Computed values

At the optB88-vdW level, the (110) surface of NbRu5Si4 (P4/mmm) (6.2 Å film) (remark: doubtful) shows a near-Fermi-level density of states (DOS, window half-width ≈ 0.2 eV) of 0.492 states/eV per atom.

At the SCAN level, a neutral vacant Ge site (Va_Ge) in Nb₂BGe (P6₃/mmc) (32-atom simulation cell, with respect to the elemental phases) (remark: doubtful: it includes the strain energy of another functional's geometry) shows a formation energy E_f of 2.72 eV.

At the HSE06+D3 level, a sheet of TiPtSe4 (C2/m) (2 layers) shows a calculated Eg of 1.06 eV.

According to LDA, CaLaBi₆ (P4/mmm) has a near-Fermi-level density of states (DOS, window half-width ≈ 0.4 eV) of 0.579 states/eV per atom.

At the MACE-MPA-0+D3(BJ) (machine-learned potential) level, Ba₂HgO₂Br₂ (C2/m) shows a min. optical phonon freq. at Γ (imag. as negative) of 54.36 cm^-1.

At the LDA level, Al₂Si₂S₃O₃ (P1) shows a cell volume per atom of 14.0 Å3/atom.

At the HSE06 level, a (010)-oriented surface of Ca₃Ni₂Ga₄ (C2/m) (slab thickness = 8.6 Å) shows a near-Fermi-level density of states (DOS, window half-width ≈ 0.2 eV) of 0.365 states/eV per atom.

According to HSE06+D3(BJ), a Se dopant on a S site (Se_S) (site 7 of 7) in W₄S₇Te (Pm) (site fraction 1/28) (remark: doubtful: it includes the strain energy of another functional's geometry) has an energy of substitution of 0.55 eV.

At the r2SCAN+SOC level, a (100)-oriented surface of CoSn₄ (P4/nbm) (slab thickness = 6.2 Å) shows a near-Fermi-level density of states (DOS, window half-width ≈ 0.2 eV) of 0.260 states/eV per atom, a maximum spin magnetic moment on a single atom of 1.056 μ_B and a largest orbital moment magnitude on any atom of 0.054 μ_B.

At the HISS level, a (100) film of K₂NaScF₆ (about 12 Å thick, with chlorine in place of the outermost fluorine) shows a calculated Eg of 6.48 eV.

According to PBEsol, a (101)-oriented surface of Nb₅AlSn₂ (I4/mcm) (slab thickness = 6.9 Å) has a work function Φ of 4.07 eV.

According to PBEsol, a neutral O vacancy (next to 3 Sn and 1 Zn) in SnZnO2 (Pm) (32-atom cell) has a calculated widest DOS gap near the Fermi level EF of 0.379 eV and a calculated energy separation between the highest filled and lowest empty states of 0.379 eV.

According to r2SCAN, Ba₂La₄As₃N₂ (I4/mmm) has a near-Fermi-level density of states (DOS, window half-width ≈ 0.4 eV) of 0.253 states/eV per atom.

According to HLE17, a sheet of Fe₂Ga₂S₅ (P6₃/mmc) (thickness of 2 layers) (remark: not the ground state) has a work function Φ of 5.86 eV.

At the HISS level, a (101)-oriented surface of Mg₅Y (P4/mmm) (slab thickness = 13.3 Å) shows a calculated Eg of 0.00 eV.

According to PET-OMAD-S+D3(BJ) (machine-learned potential), Hf2ZrTiSe8 (C2/m) has a G_VRH of 33.76 GPa, a Hill-averaged Young's modulus of 81.32 GPa and a Hill-averaged Poisson ratio of 0.204.